First-principles data

Task: estimate the mBJ result for rhombohedral Bi2FeAlO6 (space group No. 146) (+3% biaxial strain in the (0001) plane) (remark: not the ground state).
Answer: maximum spin magnetic moment on a single atom 4.119 μB

Q: What does DFT-PBEsol give for orthorhombic HfSnS4 (space group No. 74)?
A: The lowest Γ-point phonon frequency excluding acoustic modes (imaginary reported as negative) is 23.48 cm-1.